Calculated properties

Formula  Symmetry  Theory  Result
ScTa$_{4}$C$_{5}$  R$\bar{3}$m, no. 166  r2SCAN meta-GGA  unscreened plasma frequency 5.34 eV; root-mean-square Fermi velocity 6.99 ×10⁵ m/s; λ × ρ$_{0}$ 12.8 ×10⁻¹⁶ Ω m²; minimum unscreened plasma frequency 5.06 eV; maximum Drude plasma frequency 5.48 eV; product of resistivity and electron mean free path along the most favourable axis 12.0 ×10⁻¹⁶ Ω m²
BaEuAu2  Pmn21  r2SCAN meta-GGA  unscreened plasma frequency 2.35 eV; root-mean-square Fermi velocity 3.09 ×10⁵ m/s; λ × ρ$_{0}$ 30.5 ×10⁻¹⁶ Ω m²; minimum unscreened plasma frequency 1.92 eV; maximum Drude plasma frequency 2.65 eV; product of resistivity and electron mean free path along the most favourable axis 24.1 ×10⁻¹⁶ Ω m²
LaRh$_{2}$Zn$_{4}$  P4$_{2}$/mnm, no. 136  r2SCAN meta-GGA  unscreened plasma frequency 4.69 eV; root-mean-square Fermi velocity 6.45 ×10⁵ m/s; λ × ρ$_{0}$ 15.1 ×10⁻¹⁶ Ω m²; minimum unscreened plasma frequency 4.22 eV; maximum Drude plasma frequency 5.52 eV; product of resistivity and electron mean free path along the most favourable axis 11.2 ×10⁻¹⁶ Ω m²
Sc$_{2}$Pt$_{2}$Zn  Immm, no. 71  r2SCAN meta-GGA  unscreened plasma frequency 4.27 eV; root-mean-square Fermi velocity 4.33 ×10⁵ m/s; λ × ρ$_{0}$ 13.0 ×10⁻¹⁶ Ω m²; minimum unscreened plasma frequency 2.64 eV; maximum Drude plasma frequency 5.96 eV; product of resistivity and electron mean free path along the most favourable axis 7.67 ×10⁻¹⁶ Ω m²
MgTaN2  I41/amd  r2SCAN meta-GGA  unscreened plasma frequency 5.53 eV; root-mean-square Fermi velocity 7.67 ×10⁵ m/s; λ × ρ$_{0}$ 12.8 ×10⁻¹⁶ Ω m²; minimum unscreened plasma frequency 2.83 eV; maximum Drude plasma frequency 6.47 eV; product of resistivity and electron mean free path along the most favourable axis 9.53 ×10⁻¹⁶ Ω m²
ScRu  Imma, no. 74  r2SCAN meta-GGA  unscreened plasma frequency 3.85 eV; root-mean-square Fermi velocity 4.27 ×10⁵ m/s; λ × ρ$_{0}$ 15.2 ×10⁻¹⁶ Ω m²; minimum unscreened plasma frequency 3.57 eV; maximum Drude plasma frequency 4.13 eV; product of resistivity and electron mean free path along the most favourable axis 14.8 ×10⁻¹⁶ Ω m²
LaAu$_{3}$Al  P6$_{3}$/mmc, no. 194  r2SCAN meta-GGA  unscreened plasma frequency 4.34 eV; root-mean-square Fermi velocity 4.52 ×10⁵ m/s; λ × ρ$_{0}$ 13.5 ×10⁻¹⁶ Ω m²; minimum unscreened plasma frequency 4.23 eV; maximum Drude plasma frequency 4.55 eV; product of resistivity and electron mean free path along the most favourable axis 12.5 ×10⁻¹⁶ Ω m²
Hf2Co  Fd-3m  r2SCAN meta-GGA  unscreened plasma frequency 1.95 eV; root-mean-square Fermi velocity 1.87 ×10⁵ m/s; λ × ρ$_{0}$ 25.7 ×10⁻¹⁶ Ω m²